Computed values

## InAl3P4 (P-43m, no. 215), Au_{Al}, alloy with ordered site occupancies
r2SCAN results
Bader charge of the Au atom in charge state +2: -0.11 e
Bader charge of the Au atom in charge state +1: -0.11 e
Bader charge of the Au atom in charge state -1: -0.16 e
Bader charge of the Au atom in charge state -2: -0.23 e

## cubic Sc2O3 (Ia-3, no. 206), Au_{i}
r2SCAN results
Bader charge of the Au atom in charge state +5: 1.46 e
Bader charge of the Au atom in charge state +4: 1.21 e
Bader charge of the Au atom in charge state +2: 0.66 e
Bader charge of the Au atom in charge state +1: 0.35 e
Bader charge of the Au atom in charge state -1: -0.57 e

## cubic AlSb, Au_{Al}
r²SCAN+rVV10 results
Bader charge of the Au atom in charge state 0: -0.52 e
Bader charge of the Au atom in charge state -1: -0.57 e
Bader charge of the Au atom in charge state -2: -0.60 e